Σ3 (11-1)/(-1-15)[1-10] ATGB in fcc Rh; DFT (PBEsol) (remark: the same calculation in r2SCAN missed its lab check); σ_GB (grain boundary energy): 1.400 J/m^2
magnesium- and tantalum-codoped wurtzite AlN, with 16.7% and 8.33% of cation sites occupied, respectively, (0001) film, +1% biaxial strain, one Al₃₆Mg₈Ta₄N₄₈ SQS, lowest-barrier unconstrained switching path found, 48 f.u.; HSE06 on r²SCAN+rVV10 geometries; calculated bandgap energy (at the transition state): 3.1 eV
gaseous SeBr⁻, singlet, anion of: selenium monobromide; ωB97X-D3(BJ); Se partial atomic charge (Hirshfeld): -0.66 e; Br partial atomic charge (Hirshfeld): -0.34 e
amorphous-phase HfO₂, reaction Hf-O + NH3 → Hf-NH2 + H-O of one molecule with one Hf-O bond, at one 2.2 Å bond picked as typical, with the attacked Hf bonded to 6 O, and the leaving O to 4 Hf at angles of 99°, 102° and 105° to the bond, at the transition state; r²SCAN+rVV10 (remark: a learned potential made the glass; other bonds change too; the attacked bond doesn't fully break); Bader charge on Hf at the site of attack: 2.63 e; Bader charge q(O) of the leaving atom: -1.35 e; Bader charge of the molecule-derived N: -1.43 e; Bader charge on the transferred H atom: 0.58 e
C on Si's site with added H near the interface of SiO2 on the polar faces of 4H-SiC, 3.2 Å into the 4H-SiC from interface 1, the Si face, (0001), of 4H-SiC against SiO2; hybrid DFT (HSE06) (remark: one site in one model; the passivant doesn't stay bonded at the defect); total spin moment in charge state 0: 1 μ_B; Hirshfeld spin on the main spin-bearing atom, C, q = 0: 0.48 μ_B
bare C54-TiSi2(001), F atom (in F4W; bonded to W; one of 2 alike) of reacted WF6 (split into F4W (on Si and Ti), F (on Si and Ti) and F (on Ti)), coverage 0.64 per nm²; RPBE ΔSCF on r²SCAN+rVV10 geometries (remark: its lab check passed, but had no case like this; the thin slab distorts; the surface is metastable, as it has a lower form; other products may be lower); binding energy of the F 1s photoemission line (zero at the Fermi level, calibrated using one measured line): 684.52 eV
amorphous multicomponent oxide with In, Ga and Zn cations in a mole ratio of 3:1:2, Zn atom (bonded to 4 O; 3.68 Å from the defect) at interstitial H (charge -1; as H on metal; nearest metals Zn at 1.7 Å, Zn at 1.7 Å, In at 3.0 Å, In at 3.2 Å and Ga at 3.3 Å); LAK on r²SCAN geometries (remark: such values missed their lab check; a learned potential made the glass; the structure isn't a minimum in HSE06; usually not the lowest form at this charge; includes a lasting rearrangement of the glass); nuclear quadrupole coupling constant C_Q of ⁶⁷Zn: -13.7 MHz
CHCCCCH* dissociation into CHCCC* and CH* on Mo(110); rev-vdW-DF2 (remark: not checked against measurements); ΔE_rxn (species adsorbed separately): -0.70 eV
clean (0001) facet of Ru, reaction SiMe3(NHSiMe3) → C6H18NSi2* + H* (by C-H scission; SiMe3(NHSiMe3) = hexamethyldisilazane), 1.01 nm² supercell; RPBE//r²SCAN+rVV10 (remark: not checked against measurements); annealed-surface reaction energy, separated reactants to adsorbed products: 0.76 eV
amorphous SiOCN with 11% H (modelled as Si40O40N18C10H14), reaction Si-C + H2O → Si-OH + H-C of one molecule with one Si-C bond, at one 1.88 Å bond picked as typical, with the attacked Si bonded to 2 O, 1 N and 1 C, and the leaving C to 2 H and 2 Si at angles of 106°, 106° and 129° to the bond; transition-state theory on r²SCAN+rVV10 (remark: not checked against measurements; the glass is a bond-switching model; no tunnelling or back reaction); log₁₀ A (pre-exponential factor A in s⁻¹, with zero-point correction, 25 °C): 13.7; log10 of the first-order rate constant in s⁻¹ at 400 °C for a molecule adjacent to the bond: -3.1; reaction rate per bond at 400 °C in equilibrium with a gas reservoir at 1 bar (log10 of the value in s⁻¹): -7.3; log₁₀ A (pre-exponential factor A in s⁻¹, with zero-point correction, 400 °C): 12.4; log10 of the first-order rate constant in s⁻¹ at 900 °C for a molecule adjacent to the bond: 3.1; reaction rate per bond at 900 °C in equilibrium with a gas reservoir at 1 bar (log10 of the value in s⁻¹): -2.0
amorphous SiO₂ with 4.1 OH/nm², reaction O-H* + Ru(tmm)(CO)3 → O-Ru(CO)3(tmm·H)* (Ru(tmm)(CO)3 = tricarbonyl(trimethylenemethane)ruthenium) at a full inhibitor layer of (tert-butyl)(dimethylamino)dimethylsilane (bound by SiMe2(tBu)(NMe2) + H* → SiC6H15* + C2H7N; 2.1 per nm²), 10 Pa gas pressure, 1.45 nm² cell; transition-state theory on ωB97M-V//r²SCAN+rVV10 (remark: not checked against measurements; from a constrained structure, not a true saddle; one patch of a glass that a learned potential made; the slab has a lower form; with estimated vibrations); activation energy for reaction out of the adsorbed state from the Arrhenius equation at 250 °C: 1.75 eV; log10 of the rate constant from the adsorbed state in s⁻¹ at 250 °C: -4.9; common logarithm of the rate coefficient for the reverse process (per second) at 250 °C: 3.2; log10 of the site-normalized forward reaction rate in s⁻¹ at 250 °C, treating the reaction as irreversible: -12.3
Xe–W pair (neutral atoms, isolated), lowest-energy state found, with respect to the isolated atoms; scalar-relativistic r²SCAN (remark: not checked against measurements); two-body interaction energy at 0.9 Å separation: 498.0 eV; two-body interaction energy at 1 Å separation: 321.1 eV; two-body interaction energy at 1.1 Å separation: 210.9 eV
SiH₃OC(CH₃)(CHC(CH₃)(O))* → SiH₂OC(CH₃)(CHC(CH₃)(O))* + H* on Cu(111); harmonic transition-state theory on rev-vdW-DF2 (remark: this method missed its lab check on barriers; a lower, chelated state may have been missed; it probably has a faster way to split); log10 k_f(200 °C) in s⁻¹: 12.4; log10 k_f(300 °C) in s⁻¹: 12.4; log10 k_f(400 °C) in s⁻¹: 12.3
the gas-phase dissociative electron attachment e⁻ + SiMe3(CF3) → SiMe3⁻ + CF3; B2GP-PLYP-D3(BJ)//ωB97X-D3(BJ) (remark: not checked against measurements); reaction threshold energy from thermochemistry at 0 K: 3.16 eV
NH₂/NH-terminated amorphous Si₃N₄ (4.3 NH₂/nm², 4.3 NH/nm²), tetrakis(dimethylamido)molybdenum adsorbed, 1.16 nm² supercell; r²SCAN+rVV10 (remark: not checked against measurements; one patch of a glass that a learned potential made; the reference surface relaxed to a lower form; the slab has a lower form); molecular adsorption energy, E(surface + molecule) − E(surface) − E(molecule): -0.83 eV
CH2CHCHCHO adsorbed on Ir(211); optB88-vdW//rev-vdW-DF2 (remark: the same calculation in rev-vdW-DF2 missed its lab check); formation energy referenced to gas-phase CH₄, H₂O and H₂: 2.12 eV